Computed values

* K<sub>2</sub>ZnSnTe<sub>4</sub> (I-42m): the study of doping limits (r²SCAN+rVV10, against HSE06's band edges) E<sub>pin</sub>(p-type) − E<sub>VBM</sub> 0.22 eV, n-type doping limit below the CBM -0.27 eV